Simulation summary

Crystal & Space group & Method & Average volume per atom [A^3/atom] \\
\hline
monoclinic gallium aluminum oxide (GaAlO₃) & P2₁/m, monoclinic & HSE06 hybrid DFT & 11 \\
MgPb3S3Se & Amm2 & SevenNet-0 (machine-learned potential) & 26 \\